First-principles data

With r²SCAN, we obtain for PdNiLaAs₂ (P4/nmm, no. 129) an absorptive part of the interband relative permittivity at 0.5 eV of 54, an absorptive part of the interband relative permittivity at 0.75 eV of 48, an absorptive part of the interband relative permittivity at 1 eV of 33, an absorptive part of the interband relative permittivity at 1.25 eV of 19, an absorptive part of the interband relative permittivity at 1.5 eV of 16 and an absorptive part of the interband relative permittivity at 2 eV of 14.